DFT results

At the DFT (r2SCAN) level, monoclinic Ba3CaSb2O9 (C2/c, monoclinic) shows a dν/dP of the highest-wavenumber mode of 9.1 cm-1/GPa, a mode Grüneisen parameter γ of the highest optical phonon of 1.21, a minimum mode Grüneisen parameter γ_min (ω ≥ 50 cm-1) of 0.33 and a bulk modulus of elasticity of 102 GPa.
At the HSE06+SOC level, conduction electrons in stannite CZGSe shows a peak thermoelectric power factor per relaxation time at room temperature for a thermopower magnitude of 100 μV/K or more of 1.2 ×10¹⁰ W/(m K² s) and a peak thermoelectric power factor per relaxation time at 600 K for a thermopower magnitude of 100 μV/K or more of 12 ×10¹⁰ W/(m K² s).
According to DFT (r2SCAN), orthorhombic SrCaGe (Pnma, orthorhombic) (remark: without LO-TO splitting) has an ω_max(Γ) of 203 cm-1.
According to r2SCAN+SOC, holes in the valence band of monoclinic ordered BeSnAs0.5P1.5 (C2, monoclinic) (remark: The undoped crystal's own electrons and holes change the coefficient by 10 μV/K or more up to 10¹⁸ per cm³ at 900 K, and the second set's often at heavier doping and lower temperature too. Those values hang on the gap, and on giving electrons and holes the same relaxation time. r2SCAN usually makes a gap too narrow. HSE06 gives these bands a gap of 1.44 eV) has a peak thermoelectric power factor per relaxation time at room temperature for a thermopower magnitude of 100 μV/K or more of 6.8 ×10¹⁰ W/(m K² s) and a peak thermoelectric power factor per relaxation time at 600 K for a thermopower magnitude of 100 μV/K or more of 31 ×10¹⁰ W/(m K² s).
At the r2SCAN+rVV10 level, Sr5Sn2P6 (Pbam) shows a square root of the per-axis mean-square displacement (MSD) of Sr at 0 K of 0.044 Å, a square root of the per-axis mean-square displacement (MSD) of Sn at 0 K of 0.037 Å and a square root of the per-axis mean-square displacement (MSD) of P at 0 K of 0.053 Å.
According to r2SCAN+rVV10, monoclinic PtSe4 (P2_1/c, monoclinic) (at a temperature of 600 K) has a median mean free path Λ of thermal energy carriers of 29 nm, a median velocity of the phonons responsible for heat conduction of 2.0 km s⁻¹ and a thermal-conductivity-weighted median phonon lifetime of 12 ps.
At the r2SCAN+SOC level, conduction electrons in orthorhombic SrLaAuTe2Se (Cmcm, orthorhombic) (remark: The undoped crystal's own electrons and holes change the coefficient by 10 μV/K or more up to 10¹⁸ per cm³ at 900 K, and the second set's often at heavier doping and lower temperature too. Those values hang on the gap, and on giving electrons and holes the same relaxation time. r2SCAN usually makes a gap too narrow. HSE06 gives these bands a gap of 1.34 eV) shows a thermopower S with 1e+18 carriers/cm³ at 900 K of -609 uV/K, a thermopower S with 1e+19 carriers/cm³ at 900 K of -426 uV/K, a thermopower S with 1e+20 carriers/cm³ at 900 K of -237 uV/K and a thermopower S with 1e+21 carriers/cm³ at 900 K of -91 uV/K.
According to r2SCAN+rVV10, LaScTe3 (Pnma) has a constant-volume specific heat (Cv, 298 K) of 0.213 J/(g K).